Calculated properties

With LDA, we obtain for Cd4SSeTe2 in P3m1 (remark: without LO-TO splitting) a highest phonon wavenumber at q = 0 (without LO–TO splitting) of 275 cm-1.

Calculations on Li2ThBr6 in P-31m with SCAN (remark: doubtful) yield a harmonic average of the effective mass of holes over crystal directions of 1.346 m_e.

Calculations on MgCu2SnSSe3 in Cm with r2SCAN yield an average Cu-site bond length (4 nearest neighbors) of 2.395 Å.

Calculations on LuScTi4Co6 in I4/mmm with WC yield a magnetic moment of 0.28 μB/atom.

With r2SCAN, we obtain for Ca2AgMg in Amm2 a mean density of states in a window of roughly ±0.2 eV centred on EF of 0.680 states/eV per atom, an average band velocity magnitude at EF of 5.397 10⁵ m/s, a Voigt–Reuss–Hill shear modulus of 11.33 GPa, an aggregate Young's modulus Y (VRH) of 30.13 GPa, an isotropic Poisson ratio (VRH) of 0.330 and a vL (polycrystal) of 3.883 km/s.

Calculations on HfNb3C2P2 in P3m1 with PET-MAD-S 1.6 (machine-learned potential) yield a Voigt–Reuss–Hill shear modulus of 128.3 GPa, an aggregate Young's modulus Y (VRH) of 316.7 GPa, a single-crystal elastic constant C11 of 323.3 GPa, a single-crystal elastic constant C12 of 114.4 GPa, a single-crystal elastic constant C13 of 134.5 GPa and a single-crystal elastic constant C33 of 382.4 GPa.

With PBEsol, we obtain for TiTa2NbC4 in Pmm2 (remark: without LO-TO splitting) a highest phonon wavenumber at q = 0 (without LO–TO splitting) of 669 cm-1.

Calculations on LaOs2Si2 in I4/mmm with SevenNet-0 (machine-learned potential) yield a cell volume per atom of 18.1 A^3/atom.